vapor-phase ligand metathesis of PtCl2(CO)2 with AlH3 giving PtHCl(CO)2 and AlH2Cl by PBE0-D3(BJ)//ωB97X-D3(BJ) (remark: not checked against measurements) -> ΔH<sub>rxn</sub> at 298 K -137.9 kJ/mol
ZrO<sub>2</sub> (polar orthorhombic Pca2₁) doped with Be on 3.12% of the cation sublattice and charge-balanced by vacancies on 1.56% of O sites, (111) epitaxial film, +2% biaxial strain, alloy modeled by one Zr<sub>31</sub>BeO<sub>63</sub> SQS by LDA (remark: not checked against measurements) -> cell parameter a 5.251 Å, b 5.075 Å, lattice constant c 5.047 Å
bare Ru(0001) surface, band of the skeletal bend at N bonded to two C and two Ru (mixed with the antisymmetric Ru-N stretch of N bonded to two C and two Ru; skeletal bend at Ru bonded to N and 9 Ru; the 2nd highest in wavenumber of 3 such; one mode per cell) at the reacting site before the step NMe2* + H* → HNMe2 (earlier: HNMe2 dissociates at a bond to H), 1.0 nm² surface cell by PBEsol (remark: such values missed their lab check in r2SCAN+rVV10) -> harmonic normal-mode frequency 418 1/cm
one NH3 molecule on free-standing monolayer h-BN with a ten-atom hole (two fused rings) whose 8 rim atoms each carry one H, penetration transition state, optimized defect has two distinct faces, one denoted upper by r2SCAN+rVV10 (remark: a lower path may be missing) -> height of its centre of mass above the sheet's mid-plane -0.02 Å, lateral distance of the center of mass from the defect center 0.28 Å, acute angle between the line from the molecule's N to the mean of its H and the sheet's normal 34 degrees, net Bader charge on the molecule 0.01 e, shortest N(molecule)–H(sheet) distance 2.21 Å, shortest distance from the molecule's H to the sheet's H 2.02 Å
reaction Cu(cod)* + O* → Cu* + cyclo[CH(O)CH2CH2CHCHCH2CH2CH]* on Cu(111), cod: 1,5-cyclooctadiene by RPBE//rev-vdW-DF2 (remark: this method puts whole depositions too far uphill) -> ΔE<sub>rxn</sub> (species adsorbed separately) 0.95 eV
gaseous V(SiH3)Cl3⁺, triplet, rearranged, cation of: trichloro(silyl)vanadium by B2GP-PLYP-D3(BJ)//ωB97X-D3(BJ) (remark: the singlet is spin-contaminated, so the true gap is probably about twice this) -> ΔE<sub>elec</sub>(singlet − triplet) 0.34 eV
gas-phase reaction SnH3(OiPr) → SnH4 + Me2CO by transition-state theory on ωB97M(2)//PBE0-D3(BJ) (remark: not checked against measurements) -> log10 of the high-pressure-limit rate constant in s⁻¹ at 200 °C -10.7, log10 of the high-pressure-limit rate constant in s⁻¹ at 300 °C -6.6, log10 of the high-pressure-limit rate constant in s⁻¹ at 400 °C -3.6
first transition state (TS1) for breaking the Si-N bond of the Si3N4 model cluster SiF3-NHSi(OH)3 with HF in water, 3 further explicit waters, etchant at 1 mol/L, associative path; at this point: Si-F forms and H transfer by B3LYP-D4/C-PCM -> internuclear distance of the scissile Si–N bond to the leaving group 1.683 Å, unsigned wavenumber of the imaginary mode 191 1/cm, interatomic distance r(Si-F) for the developing bond 2.380 Å, attack angle relative to the bond to the leaving group 80 °
reaction Rh(Me-amd)(CO)* → Rh(CO)* + Me-amd* on Rh(111), Me-amd: N,N'-dimethylacetamidinate by RPBE//rev-vdW-DF2 -> intrinsic activation energy of the surface step, from the adsorbed reactant 0.52 eV
polar orthorhombic (Pca21) ZrO2 with N on 3.12% of the anion sites and H on 3.12% of the anion sites, stress-free, Zr32O60N2H2 cell, single domain, axis 1 the long one and 3 along the polarization as counted from fluorite by r²SCAN (remark: not checked against measurements) -> elastic stiffness C<sub>11</sub> 357 GPa, elastic stiffness C<sub>22</sub> 383 GPa, elastic stiffness C<sub>33</sub> 387 GPa, elastic stiffness C<sub>23</sub> 130 GPa, elastic stiffness C<sub>13</sub> 106 GPa, elastic stiffness C<sub>12</sub> 136 GPa
Mo(110), with half a layer of O in threefold hollows (2×1), surface O atom (bonded to 3 Mo, and to Ga of the adsorbate; 0.1 Å above the adsorbate-free surface's top heavy atom) beside intact adsorbed GaMe3, coverage 0.89 per nm² by PBEsol ΔSCF on r2SCAN+rVV10 geometries (remark: its lab check passed, but had no case like this; at best metastable, as a reacted form is lower) -> O 1s core-electron binding energy (CEBE) from E<sub>F</sub> on a scale anchored to one measured line 530.84 eV
(Zn, Ta)-codoped w-AlN with Zn on 4.17% and Ta on 2.08% of cation sites, stress-free, one Al<sub>45</sub>Zn<sub>2</sub>TaN<sub>48</sub> SQS, homogeneous ferroelectric reversal along the path through the layered-hexagonal nonpolar reference by r²SCAN (remark: the same calculation in r2SCAN+rVV10 missed its lab check; real films switch at far lower fields) -> E<sub>c</sub> (intrinsic, max. path slope, forward) 29.6 MV/cm, intrinsic coercive field from the maximum slope of the switching path, backward 30.1 MV/cm
clean Si(001)-2x1, reaction Si2H6(g) → SiH3* + SiH3* (dissociative adsorption; the two halves go to the two atoms of one dimer) at whichever two nearby dimer atoms give the lowest path (bare Si and bare Si), 2.36 nm² supercell by transition-state theory on HSE06-D3(BJ)//r2SCAN+rVV10 (remark: r2SCAN+rVV10 missed its lab check on barriers; a lower path may exist) -> log k (base 10, s⁻¹) referenced to the adsorbed state, T = 800 °C 9.1, log k (base 10, s⁻¹) referenced to the adsorbed state, T = 1000 °C 9.6
interstitial H in amorphous In-Sn-Zn oxide (In:Sn:Zn = 3:1:2), 145-atom sample no. 1, Fermi level at the conduction band minimum, against ½H2 by DD-PBE0 (remark: a learned potential made the glass; not checked against measurements) -> minimum formation energy among the sites for charge +1 -0.97 eV, minimum E<sub>form</sub> over sites (q = -1, non-hydride structures omitted at q = -1) 0.82 eV
Ag (Fm-3m, #225), (111) ISF, 2% biaxial compressive strain in the plane by RPBE on r2SCAN geometries (remark: not checked against measurements) -> planar fault energy 9.5 mJ/m²
gaseous In(allyl)2, name: bis(allyl)indium by binary-encounter-Bethe (BEB) theory on Hartree-Fock orbitals with an ωB97M-V threshold (remark: not checked against measurements) -> Maxwell-averaged electron ionisation rate coefficient ⟨σv⟩ at T<sub>e</sub> = 2 eV 1.4e-15 m³/s, Maxwell-averaged electron ionisation rate coefficient ⟨σv⟩ at T<sub>e</sub> = 3 eV 7.4e-15 m³/s, Maxwell-averaged electron ionisation rate coefficient ⟨σv⟩ at T<sub>e</sub> = 5 eV 3.5e-14 m³/s, Maxwell-averaged electron ionisation rate coefficient ⟨σv⟩ at T<sub>e</sub> = 10 eV 1.5e-13 m³/s
Ge(100)-(2×1) bearing one H and one OH per dimer, with the OH groups lined up along one side of the row, etch step (*Ge)2(*GeH)Ge(OH) + HF(g) + H2O(g) → (*Ge)2(*GeH)GeF + H2O(g) + H2O(g) (HF replacing OH, with H2O as the proton's relay), at a site where one Ge atom starts bonded to O at 1.80, Ge at 2.44, Ge at 2.45, Ge at 2.51 Å, 1.28 nm² cell by ωB97M-V//r2SCAN+rVV10 with a CCSD(T) cluster correction (remark: not checked against measurements) -> E<sub>ads</sub> of both molecules together before reaction (negative if bound) -1.28 eV, ΔE (separated reactants → separated products) -0.20 eV, reaction energy from the separated reactants to the adsorbed products, before desorption -1.05 eV, total desorption energy of both gaseous products 0.86 eV
a-SiO<sub>2</sub> (1 OH per 6 Si, Si<sub>36</sub>O<sub>75</sub>H<sub>6</sub> supercell), one Ne atom, guest in the most stable position of one cell, its centre 2.92 Å from the nearest atom of the empty glass, nearest guest–host pair Ne–O at 2.94 Å by r2SCAN on r2SCAN+rVV10 geometries (remark: not checked against measurements; the glass is a bond-switching model) -> insertion energy (from the gas phase, negative when bound) -0.07 eV
β-Si3N4 (P63/m), C on Si's site next to O on N's site, charge -1, on the N site with 3 Si at 1.73 to 1.74 Å by r²SCAN (remark: such values missed their lab check) -> initial-state N 1s core-level shift (CLS, binding-energy scale) from the perfect lattice for one atom in the shell 1.9 Å from the defect center, ranked 3rd of the shell's 3 site classes by decreasing value -0.68 eV, nitrogen 1s initial-state chemical shift in binding energy, referenced to the perfect lattice, for the atom with the 2nd highest value among 3 distinct kinds lying 1.9 Å from the centre of the defect -0.17 eV, nitrogen 1s initial-state core-level shift (CLS) in binding energy with respect to the pristine crystal, for the one atom with the highest value among 3 inequivalent types 1.9 Å from the center of the defect 0.01 eV, initial-state N 1s core-level binding energy shift relative to the pristine crystal for an atom 3.1 Å from the defect center -0.33 eV, initial-state N 1s core-level binding energy shift relative to the pristine crystal for an atom 3.5 Å from the defect center -0.35 eV, initial-state N 1s core-level binding energy shift relative to the pristine crystal for an atom 3.9 Å from the defect center -0.39 eV
C<sub>2</sub>H<sub>6</sub> on the bare (001) surface of TiSi<sub>2</sub> in the C54 structure, molecular adsorbate, areal density 0.64 nm⁻² by r2SCAN+rVV10 (remark: the thin slab distorts; the surface is metastable, as it has a lower form) -> shortest bond from adsorbate C to surface Ti 2.74 Å, largest change in d(C–H) from the free to the adsorbed molecule 0.014 Å, maximum change in C–C bond length upon adsorption -0.002 Å
HfO<sub>2</sub>(-111) (monoclinic, initially bare) after O → S substitution at 0.8 nm⁻², reaction O(surface) + H2S(g) → S(surface) + H2O(g), 1.31 nm² supercell by RPA@PBEsol//r2SCAN+rVV10 (remark: not checked against measurements) -> average reaction energy from zero to this coverage -0.42 eV
Ir self-diffusion in bulk fcc Ir by PBEsol (remark: the same calculation in r2SCAN missed its lab check) -> vacancy formation energy of Ir 1.91 eV, iridium self-interstitial formation energy 9.79 eV
gaseous AlH3(NEtMe2), name: (ethyldimethylamine)trihydridoaluminium (DMEAA) by B2GP-PLYP-D3(BJ)//ωB97X-D3(BJ) (remark: not checked against measurements) -> vertical IE 9.59 eV, adiabatic ionisation potential (AIP) 8.41 eV
dissociation of adsorbed Mo(NH)Br<sub>3</sub> into adsorbed Mo(NH)Br<sub>2</sub> and Br on Mo/N-terminated β-Mo<sub>2</sub>N(001) by RPBE//rev-vdW-DF2 (remark: the program warned about an electronic state) -> intrinsic activation energy of the surface step, from the adsorbed reactant 0.26 eV
neutral Sr atom interacting with a neutral Ta atom in vacuum, best candidate found for the electronic ground state by scalar-relativistic r2SCAN -> energy of the highest occupied orbital at an internuclear distance of 2.4 Å -3.01 eV, energy of the highest occupied orbital at an internuclear distance of 2.6 Å -2.82 eV
reaction AlH3(N(CH3)3)* → AlH2(N(CH3)3)* + H* on Al-terminated RuAl(100) precovered with 14.9 Al per nm², supercell area of 1.07 nm² by r2SCAN+rVV10//rev-vdW-DF2 (remark: the same calculation in rev-vdW-DF2 missed its lab check on clean surfaces' barriers; a bond is so stretched that an adsorbate may be little more than its pieces; an adsorbed state may be short-lived; the layer is metastable; the top lies below the separated reactants or products) -> intrinsic activation energy of the surface step, from the adsorbed reactant -0.03 eV
the aqueous conversion of [Co(C6H5O2)(H2O)4]⁺ (octahedral, quartet, ligand bound by 1 phenolic O and 1 phenolic OH, protonated at coordinated phenolic O) to [Co(C6H5O2)(H2O)3]⁺ (trigonal bipyramidal, quartet, ligand bound by 1 phenolic O and 1 phenolic OH, protonated at coordinated phenolic O), balanced by liquid water; ligand, in any protonation state: catecholate by PBE0-D3(BJ)/SMD//B3LYP-D4 with no outer waters (remark: not checked against measurements) -> ΔG⦵ at 25 °C 3.2 kJ/mol
homogeneous gas reaction MoOCl<sub>4</sub> + BCl<sub>3</sub> → Mo(BCl<sub>2</sub>O)Cl<sub>5</sub> (addition route) by transition-state theory with Eckart tunneling on CCSD(T)//ωB97X-D3(BJ) (remark: not checked against measurements; may be far slower at low pressure; its basis overbinds saddles with such heavy atoms, so the barrier is probably too low) -> common logarithm of the high-pressure limiting rate coefficient in cm³ molecule⁻¹ s⁻¹ at 100 °C -23.3, common logarithm of the high-pressure limiting rate coefficient in cm³ molecule⁻¹ s⁻¹ at 200 °C -21.7, common logarithm of the high-pressure limiting rate coefficient in cm³ molecule⁻¹ s⁻¹ at 300 °C -20.6, common logarithm of the high-pressure limiting rate coefficient in cm³ molecule⁻¹ s⁻¹ at 400 °C -19.8
gaseous imidazole, N atom (bonded to 2 C), gas phase, single molecule by HSE06 ΔSCF on r2SCAN+rVV10 geometries -> N 1s binding energy (referenced to the vacuum level, calibrated to one measured line) 404.38 eV, N 1s binding energy shift relative to N bonded to 3 H in gas-phase NH<sub>3</sub> -1.14 eV
rutile SnO2 (P42/mnm), vacancy of O, charge +1, spin 1/2, about C2v symmetry, nucleus: Sn with 5 O at 2.01 to 2.06 Å, with the most spin, mean of 2 alike by DD-PBE0 on HSE06 geometries (remark: the isotropic part lacks core polarization) -> isotropic ¹¹⁹Sn hyperfine coupling constant A<sub>iso</sub> -2671 MHz, A<sub>dip</sub>(¹¹⁹Sn) (A∥ = A<sub>iso</sub> + 2A_dip) -70.4 MHz
intact O<sub>2</sub> molecule in the interstitial space of amorphous In–Ga–Zn oxide (In/Ga/Zn = 1/3/2), q = 0, molecular O<sub>2</sub> (S = 1), no metal–O bonds by r²SCAN (remark: a learned potential made the glass) -> O–O bond length 1.203 Å, highest harmonic vibrational frequency of the defect atoms (host fixed) 1589 1/cm, mean atoms-in-molecules (AIM) charge of that oxygen -0.06 e
slab model of the monoclinic ZrO<sub>2</sub> (110) surface (P21/c, free-standing, 7 cation layers), before adsorption by r2SCAN+rVV10 (remark: this method missed its lab check) -> relative change in interlayer spacing from the bulk value for cation layers 1 and 2 (layer 1 at the face with the higher vacuum level) -12.7 %, relative change in interlayer spacing from the bulk value for cation layers 2 and 3 (layer 1 at the face with the higher vacuum level) 9.4 %, relative change in interlayer spacing from the bulk value for cation layers 3 and 4 (layer 1 at the face with the higher vacuum level) -1.6 %, relative change in interlayer spacing from the bulk value for cation layers 4 and 5 (layer 1 at the face with the higher vacuum level) -1.8 %, relative change in interlayer spacing from the bulk value for cation layers 5 and 6 (layer 1 at the face with the higher vacuum level) 6.3 %, relative change in interlayer spacing from the bulk value for cation layers 6 and 7 (layer 1 at the face with the higher vacuum level) -15.5 %